Simulation summary

formula, space group, system, theory, remark, ¹⁷⁷Hf isotropic hyperfine parameter a_iso [MHz], axial part (A∥ − A_iso)/2 of the ¹⁷⁷Hf hyperfine tensor [MHz]
orthorhombic HfO2, "Pca2_1, orthorhombic", "N substituting for O next to N substituting for O, charge +1, spin 1/2, on the O site with 3 Hf at a mean 2.10 Å and the O site with 3 Hf at a mean 2.10 Å, about C1 symmetry, nucleus: Hf with 5 O at 2.03 to 2.19 Å and 2 N at 2.05 to 2.19 Å, 2.05 Å from the atom with the most spin", DD-PBE0 on HSE06 geometries, the electron may be partly the host's own; the isotropic part lacks core polarization, -13.6, 1.45